DFT results

SCAN0 predicts that Ag2PbGeO4 in I222, No. 23 has a calculated electronic band gap of 2.80 eV.
hybrid DFT (HSE06) predicts that Mg4ZnSeTe4 in I-4m2 (on the lattice of Cd4ZnSeTe4) has a calculated electronic band gap of 2.65 eV.